Simulation summary

DFT-PBEsol gives O interstitial at the asymmetric Σ17 (1 -5 5)/(-7 -1 1) grain boundary in bcc Mo (misorientation 61.9°) (MLIP stability rank 7/60 (rank 1 most stable), solute coverage 0.71 atoms/nm²) (remark: not checked against measurements; the solute changed the boundary's structure) a binding energy relative to the solute's most stable bulk Mo site, negative when bound of -2.30 eV.